Q: What does DFT-HSE06 give for a C dangling bond (backed by three Si) near the interface of SiO2 on the polar faces of 4H-SiC (0.9 Å into the 4H-SiC from interface 2, the C face, (000-1), of 4H-SiC against SiO2) (remark: one site in one model; this method failed its lab check)?
A: The (0/-1) charge transition level above the VBM of 4H-SiC is 1.87 eV, the thermodynamic charge-transition level ε(0/-1) below the conduction-band minimum of 4H-SiC is 1.27 eV, the ε(0/-1) − E_VBM, a-SiO₂ is 4.23 eV and the (0/-1) charge transition level below the CBM of amorphous SiO₂ is 3.25 eV.